[r2SCAN+D3(BJ)] ordered W₀.₈Mo₀.₂S₁.₂Te₀.₈ (No. 8): lattice constant a = 13.67 Å, lattice constant b = 3.310 Å, lattice constant c = 14.85 Å, density = 7.990 g/cm³, mean distance to the nearest neighbour = 2.483 Å, β of the conventional cell = 108.3 °
[GGA-PBEsol] Ba₂Cu₃Se₂O₂(100) surface (No. 139), thickness t = 6.0 Å: mean distance to the nearest neighbour = 2.296 Å, distance between the film's outermost nuclei = 4.566 Å, shortest distance between two atoms = 1.927 Å